Crystal & Space group & System & Functional & Remark & Result \\
\hline
hexagonal La2O3 & P-3m1 & Si on La's site next to Y on La's site, charge 0, spin 1/2, about Cs symmetry, nucleus: O with 1 Y at 2.19 Å and 3 La at 2.35 to 2.43 Å, 2.19 Å from the atom with the most spin, mean of 2 alike & HSE06 & this charge is never the stable one & isotropic ¹⁷O HFCC -4.43 MHz; anisotropic part b of the ¹⁷O hyperfine interaction (A∥ = a_iso + 2b) -4.73 MHz; nuclear quadrupole coupling constant of ¹⁷O 0.83 MHz; asymmetry parameter of the electric-field-gradient (EFG) tensor 0.55; local spin population from Voronoi analysis 0.077 electrons; PAW-sphere s spin population of the atom 0.001 electrons \\
zinc blende GaAs & - & He at an interstitial site (He_i), in the lowest form on its migration path & HSE06 & the same calculation in r2SCAN missed its lab check & defect relaxation volume for q = 0 4.2 Å^3 \\
m-ZrO2 & - & N–Y defect pair (N_O–Y_Zr), charge +3, spin 1/2, on the O site with 3 Zr at a mean 2.09 Å, about C1 symmetry, nucleus: Zr with 6 O at 2.07 to 2.20 Å and 1 N at 2.42 Å, 2.42 Å from the atom with the most spin & PBEsol on HSE06 geometries & - & e²qQ/h (⁹¹Zr) -46.4 MHz; local spin population from Voronoi analysis -0.001 electrons \\
4H-SiC & P63mc, #186 & S–Sc defect pair (S_C–Sc_Si), 4H polytype, charge +1, C3v symmetry, atom: the defect's S, with 3 Si and 1 Sc as neighbours & r²SCAN & - & Einstein wavenumber ν̃_E in the stiffest direction with the remaining atoms held fixed 405 cm⁻¹; ν̃_E (intermediate-stiffness axis, all other atoms fixed) 403 cm⁻¹; lowest principal Einstein frequency of the atom with the rest of the lattice held fixed 390 cm⁻¹ \\
monoclinic HfO2 & P21/c & Lu on Hf's site next to Ta on Hf's site, charge +1, spin 1/2, about C1 symmetry, nucleus: O with 2 Hf at 2.14 to 2.16 Å and 1 Lu at 2.33 Å, with the most spin & r2SCAN on HSE06 geometries & in a test radical the isotropic part was over 25% off the all-electron value & isotropic ¹⁷O HFCC -76.6 MHz; anisotropic part b of the ¹⁷O hyperfine interaction (A∥ = a_iso + 2b) -97.1 MHz \\
In-Ga-O in the amorphous phase (In:Ga at. ratio 3:1) & - & O atom (bonded to 4 In; 3.20 Å from the defect) at an O vacancy holding two H (charge +2; as one H on metal and a hydroxyl; the missing O was bonded to 4 In; nearest metals In at 2.2 Å, In at 2.2 Å, In at 2.2 Å, In at 2.7 Å and In at 3.8 Å) & r²SCAN & such values missed their lab check; a learned potential made the glass & electric quadrupole coupling constant C_Q of the O-17 nucleus -2.47 MHz; EFG tensor asymmetry 0.85 \\
hydroxylated α-Al2O3(0001) surface (15.3 bridging OH nm⁻²) & - & reaction O-AlEt2* + H2O2 → O-AlEt(OEt)* + H2O (oxidant's insertion; following O-H* + AlEt3 → O-AlEt2* + C2H6; the grafted Al is bonded to one O and one OH of the surface), 1.37 nm² cell & r2SCAN+rVV10 & not checked against measurements & reactant adsorption energy (negative if bound) -0.87 eV; net reaction energy including product desorption, from separated reactants to separated products -4.50 eV; energy of the adsorbed products relative to the separated reactants, before desorption -5.00 eV; desorption energy E_des (gaseous product) 0.50 eV \\
rutile (TiO2) & - & Ti-site Os (Os_Ti), charge -1, spin 1/2, about C2h symmetry, nucleus: O with 3 Ti at 1.95 to 1.96 Å, 4.09 Å from the atom with the most spin, mean of 4 alike & PBEsol on HSE06 geometries & - & isotropic ¹⁷O HFCC -0.06 MHz; anisotropic part b of the ¹⁷O hyperfine interaction (A∥ = a_iso + 2b) -0.47 MHz; nuclear quadrupole coupling constant of ¹⁷O 1.01 MHz; local spin population from Voronoi analysis 0.003 electrons \\
Ge(111), with one H on each top Ge atom & - & etch step (*Ge)3Ge(NH2) + HCl(g) → (*Ge)2GeCl(NH2) + *GeH (HCl breaking the Ge-Ge back bond), 1.25 nm² cell & ωB97M-V//r2SCAN+rVV10 & not checked against measurements; a proton is already shared or passed in the adsorbed state & reactant adsorption energy before reaction (negative means binding) -0.63 eV \\
Si(100)-(2×1), with one F on each dimer atom & - & etch step (*Si)2(*SiF)GeF + HF(g) → (*Si)2GeF2 + *SiHF (HF breaking the Ge-Si dimer bond; Ge in place of the reacting Si atom), 1.18 nm² cell & RPBE//r2SCAN+rVV10 & r2SCAN+rVV10 missed its lab check on barriers & ΔE‡ relative to the adsorbed state 1.62 eV \\
wurtzite GaN & P63mc & B on Ga's site next to Ca on Ga's site, net spin 1 μB at charge 0 and 0 μB at charge -1 & r²SCAN & this method missed its lab check & (0/−) CTL above the VBM 0.54 eV; (0/−) CTL below the CBM 1.82 eV \\
a bilayer of SnSSe (S-Sn-Se from the bottom) on HfSe2 midway between AbC AbC and AbC BcA stacking & - & sites lettered from the bottom, anions in capitals, strained to a common lattice & r2SCAN+rVV10 & not checked against measurements & ΔE relative to AbC AbC stacking 23.61 meV per unit cell; distance from the top atomic plane of the lower layer to the bottom atomic plane of the upper layer 3.210 angstrom; electrostatic potential jump from the vacuum below to the vacuum above 258.2 mV \\
the gas-phase ligand exchange WOF4 + SiCl4 → WOClF3 + SiCl3F & - & - & PBE0-D3(BJ)//ωB97X-D3(BJ) & not checked against measurements; part of the path wasn't followed, so the barrier may be higher & Δ‡H at 298 K referenced to the separated reactants (singlet reaction path) 73.0 kJ/mol \\
an extra Si atom in amorphous Ta4N5 & - & relaxed from the largest voids, mean over sites & r²SCAN & this method missed its lab check; a learned potential made the glass; single hops understate the barrier to diffusion & lowest hopping barrier (single jump) 1.17 eV \\
HMe-amd adsorbed on Al/Ru-terminated RuAl(110) & - & HMe-amd: N,N'-dimethylacetamidine & detailed balance with unit sticking on r2SCAN+rVV10//rev-vdW-DF2 & the same calculation in rev-vdW-DF2 missed its lab check on binding energies; the slab's lower magnetic state isn't used & common logarithm of the desorption rate coefficient k_des in s⁻¹ at 200 °C -3.7; common logarithm of the desorption rate coefficient k_des in s⁻¹ at 300 °C 0.4; common logarithm of the desorption rate coefficient k_des in s⁻¹ at 400 °C 3.2 \\
dissociation of adsorbed Zn(C2H5)(acac) into adsorbed Zn(C2H5) and adsorbed acetylacetonate on the (111) surface of Pt & - & acac: acetylacetonate & rev-vdW-DF2 & this method missed its lab check & transition-state level on the energy profile, with the gas-phase reactant as zero -1.83 eV \\
In-Ga-O in the amorphous phase (In:Ga at. ratio 1:2) & - & O atom (bonded to 1 In and 2 Ga; 3.54 Å from the defect) at an O vacancy holding one H (charge +1; as H on metal; the missing O was bonded to 1 In and 2 Ga; nearest metals Ga at 1.7 Å, In at 2.0 Å, Ga at 2.6 Å, Ga at 3.3 Å and In at 3.4 Å) & r²SCAN & not checked against measurements; a learned potential made the glass; without the cell's charged background, about 0.2 eV higher per unit of positive charge; with the core hole its sign may differ & O 1s binding energy shift without final-state effects, relative to the O average in the defect-free film 0.57 eV; O 1s binding energy shift in the initial-state approximation, relative to the same atom without the defect 0.01 eV \\
amorphous In-Ga-Zn oxide (In:Ga:Zn = 2:3:1) & - & In atom (bonded to 5 O and 1 H; to 6 O without the defect; 2.31 Å from the defect) at an O vacancy holding one H (charge +1; as H on metal; the missing O was bonded to 2 In and 2 Ga; nearest metals Ga at 1.9 Å, Ga at 2.4 Å, In at 2.4 Å, In at 2.8 Å and In at 3.4 Å) & r²SCAN & such values missed their lab check, which had only other elements; a learned potential made the glass & QCC C_Q for In-115 154 MHz; EFG tensor asymmetry 0.56 \\
tantalum nitride (Ta4N3) & I4/mmm, #139 & Ta-site Bi (Bi_Ta), vacancy-ordered rock-salt structure, the lowest of the inequivalent sites & r²SCAN & not checked against measurements; the ideal crystal is unstable in this method & defect formation energy of dissolved Bi, chemical potentials fixed by bulk Bi and bulk Ta 5.76 eV \\
Nb substituting for W next to F substituting for Se in free-standing single-layer 2H-WSe2 & - & - & HSE06 & not checked against measurements & formation energy when neutral (from bcc Nb, F2 gas, bcc W and solid Se) -2.72 eV \\
GaSb (F-43m) at a substitutional Te doping level of 2.7×10²⁰ cm⁻³ (Sb-site dopant fraction x = 1.56%) & - & periodic array of neutral dopants, at the undoped r2SCAN+rVV10 lattice, no spin-orbit coupling & r²SCAN & not checked against measurements & energy of the L valley above the CBM (undoped) 0.194 eV; doping-induced change in the conduction valley offset EL − Ec 0.025 eV; position of the conduction band's Δ minimum (k = 0.81 ΓX) with respect to Ec before doping 0.558 eV; energy shift upon doping of the conduction valley at 0.81 of the Γ–X distance, measured from the band edge 0.023 eV \\
tungsten silicide (WSi2) & - & (4 3 -1) free surface, C11b structure, unreconstructed, vicinal to (110), third lowest-energy edge termination in PBEsol at midway chemical potentials, whose least coordinated atom is W with 5 neighbours, with 1 fewer Si atom per period than the crystal and its terraces would have & r2SCAN+rVV10 on rescaled PBEsol geometries & not checked against measurements & surface formation energy (chemical potentials midway between the pure elements' limits) 3.16 J/m² \\
polar α-In2Se3-type monolayer Ga2Se3 carrying a GaSe-type InTe monolayer on top & - & √3×√3 on 2×2 cells, rotated by 30°, the polar layer strained to fit, the polar layer's dipole towards GaSe-type InTe, which lies on its fourfold side & r2SCAN+rVV10 & not checked against measurements & valence band maximum relative to the vacuum above (at 0.54 of the way from Γ to M in the supercell's folded zone) -4.962 eV; VBM weight on layer 1 from the bottom 100 %; VBM weight on layer 2 from the bottom 0.00 %; CBM at Γ of the folded supercell Brillouin zone, referenced to the top vacuum level -3.763 eV; layer 1 contribution to the CBM (layers counted from the bottom) 22 %; layer 2 contribution to the CBM (layers counted from the bottom) 78 % \\
Nb4N3 & I4/mmm & Cl trapped at a vacancy of Nb, the lowest of the inequivalent Nb sites, Cl next to 5 Nb and 8 N, including the vacancy's formation, Cl taken from Cl2 gas, removed Nb referred to the pure element & r²SCAN & not checked against measurements & solution energy E_sol excluding zero-point energy 1.37 eV; solution energy E_sol including zero-point energy 1.41 eV \\
Ga-Zn-O in the amorphous phase (Ga:Zn at. ratio 1:2) & - & O atom (bonded to 1 Ga and 2 Zn; 3.20 Å from the defect) at interstitial H (charge -1; as H on metal; nearest metals Zn at 1.6 Å, Zn at 2.0 Å, Zn at 2.4 Å, Ga at 2.5 Å and Ga at 2.9 Å) & HSE06 on r2SCAN geometries & such values missed their lab check; a learned potential made the glass; usually not the lowest form at this charge; includes a lasting rearrangement of the glass & electric quadrupole coupling constant C_Q of the O-17 nucleus -4.27 MHz \\
indium gallium arsenide (InGaAs2) & - & In primary knock-on atom (PKA), CuAu-ordered zinc blende structure, bonded to 4 As, 144-atom cell at 0 K, kicked along [1 0.68 -0.52], 62° from pointing at a bonded neighbour, on a line that passes 1.3 Å from the As atom 4.7 Å ahead, one trajectory after a recoil of 10.9 eV & r²SCAN & not checked against measurements & stored energy E_stored of the displacement damage after structural relaxation 4.80 eV \\
hafnium zirconium oxide (HfZrO4) & P21, #4 & Hf-site Rh (Rh_Hf), an ordered alloy & DD-RSH-CAM & less sure for a partly filled d or f shell & (−/2−) CTL above the VBM 4.10 eV; (−/2−) CTL below the CBM 2.62 eV; (2−/3−) CTL above the VBM 5.00 eV; (2−/3−) CTL below the CBM 1.73 eV \\
As2Se3 & C2/m, #12 & Si at an interstitial site (Si_i), with the pure elements as reservoirs & HSE06 & a lower state may be missing; not checked against measurements & E_f(q = 0, EF = E_VBM) 0.65 eV \\
SiH3SiH2 adsorbed on Ni-terminated δ-Ni2Si(100) (axes b < a < c) precovered with 13.4 Si per nm² & - & 1.05 nm² cell & RPBE//rev-vdW-DF2 & the same calculation in rev-vdW-DF2 missed its lab check on clean surfaces; the surface itself rearranges; a bond is so stretched that an adsorbate may be little more than its pieces; the clean surface was searched harder than the layer & ΔΔE_ads vs. clean surface (positive = weaker binding) 1.45 eV \\
Al-Sc compound Al3Sc & Pm-3m, #221 & L12 structure, in shear on (001) along [100], other stresses relaxed & PBEsol & - & shear component of the Cauchy stress at an imposed shear strain of 1.4% 1.13 GPa; shear component of the Cauchy stress at an imposed shear strain of 3.5% 2.75 GPa; shear component of the Cauchy stress at an imposed shear strain of 7% 5.17 GPa; shear component of the Cauchy stress at an imposed shear strain of 10.5% 7.24 GPa; shear component of the Cauchy stress at an imposed shear strain of 14% 8.25 GPa; shear component of the Cauchy stress at an imposed shear strain of 17.5% 8.93 GPa \\
clean p(2×2)-reconstructed Si0.5Ge0.5(100) surface with asymmetric dimers & - & Ru atom (bonded to H and 6 C, and to 2 Si and Ge of the surface) of intact adsorbed Ru(EtCp)2, coverage 0.82 per nm² & PBEsol ΔSCF on r2SCAN+rVV10 geometries & not checked against measurements; one random arrangement of the alloy; partly dissociated, with a bond stretched by over 18%; less sure for a transition metal in a compound & core-level Ru 3d5/2 binding-energy shift (relative to Ru bonded to 10 C in gaseous Ru(EtCp)2) -0.24 eV \\
reaction MoCp2Cl2(g) + 5/4 H2O(g) → Mo(s) + 7/4 CpH(g) + 5/4 CO(g) + 2 HCl(g) & - & - & CCSD(T) with measured sublimation enthalpies & - & ΔH(298 K) of reaction 2.14 eV \\